Simulation summary

Task: estimate the LDA on r2SCAN+rVV10 geometries result for a free-standing (001) film of 8 cation layers cut from polar orthorhombic (Pca21) ZrO2 (polar axis c, 1×2 cell, with 1 × (O²⁻ added on the positive face and O²⁻ taken off on the negative face) per 53 Å² cell) (remark: not checked against measurements; rough, as the bare film leaves this phase).
Answer: energy change from the bare film (per pair of charges put on the faces, negative if favorable) 1.379 eV

Task: estimate the LDA on r2SCAN+rVV10 geometries result for a free-standing (101) film of 8 cation layers cut from polar orthorhombic (Pca21) HfO2 (polar axis c, in-plane lattice relaxed, with areas as cut, with 1 × (OH⁻ added on the positive face and H⁺ added on the negative face) per 36 Å² cell) (remark: not checked against measurements; rough, as the bare film leaves this phase).
Answer: energy change from the bare film (per pair of charges put on the faces, taking up H2O, negative if favorable) -0.351 eV